Calculated properties

Crystal  System  Method  Remark  Pristine-wall migration barrier for the same area of wall [eV]
substitutional N_O defect at the (010) 180° domain wall of Pca2_1 Hf0.5Zr0.5O2  for a defect in the -1 charge state on the 3-fold oxygen site at (0.25, 0.75, 0.25) of the nonpolar parent cell, one per 53 Å² of wall, cation layers alternating along c, tetragonal distortion inverted, polar layers in registry, Pbca-like wall advancing as O moves through the cation plane  LDA on r2SCAN+rVV10 geometries  not checked against measurements  0.766
a vacancy of O at the 180° domain wall on (010) in polar orthorhombic (Pca21) HfO2  with the tetragonal pattern reversed and the polar layers in register, which is locally Pbca, charge +2, defect at (0.25, 0.75, 0.25) of the non-polar parent's cell, 3-fold O site, one defect per 53 Å² of wall, wall moving with oxygen staying in its cation tetrahedron  r2SCAN on r2SCAN+rVV10 geometries  not checked against measurements  2.063
Mg_Al at the 180° (10-10) domain wall in wurtzite AlN  zigzag inversion domain boundary (IDB*), charge state q = -1, one defect per 93 Å² of wall, planar wall motion  PBEsol on r2SCAN+rVV10 geometries  not checked against measurements  2.868
Hf_Al at the 180° (10-10) domain wall in wurtzite AlN  zigzag inversion domain boundary IDB*, +4% biaxial strain in the basal plane, charge state +1, one defect per 94 Å² of wall area, wall kept planar as it moves  HSE06 on r2SCAN+rVV10 geometries  not checked against measurements  1.975
B substituting for Al paired with O substituting for N at the 180° domain wall on (10-10) in wurtzite AlN  IDB* zigzag wall, q = +1, defect sites (0.333, 0.667, 0) and (-0.333, 0.333, 0) in the paraelectric reference cell, 93 Å² of wall per defect, wall kept planar as it moves  LDA on r2SCAN+rVV10 geometries  not checked against measurements  2.976
substitutional Gd_Hf defect at the (100) 180° domain wall of Pca2_1 HfO2  with the tetragonal pattern reversed and the polar layers in register, charge -1, defect at (0, 0, 0) of the non-polar parent's cell, one defect per 51 Å² of wall, wall moving with oxygen crossing the cation plane  PBEsol on r2SCAN+rVV10 geometries  not checked against measurements  0.103
paired La_Zr and V_O at the 180° DW on (100) in o-ZrO2 (Pca2_1)  with the tetragonal pattern reversed and the polar layers in register, charge +1, defect at (0, 0, 0) and (0.25, -0.25, -0.25) of the non-polar parent's cell, 3-fold O site, one defect per 51 Å² of wall, wall moving with oxygen crossing the cation plane  PBEsol on r2SCAN+rVV10 geometries  not checked against measurements  0.086
paired Y_Hf and V_O at the 180° DW on (100) in o-HfO2 (Pca2_1)  with the tetragonal pattern reversed and the polar layers in register, charge +1, defect at (0, 0, 0) and (0.25, -0.25, -0.25) of the non-polar parent's cell, 3-fold O site, one defect per 51 Å² of wall, wall moving with oxygen crossing the cation plane  r2SCAN on r2SCAN+rVV10 geometries  not checked against measurements  0.090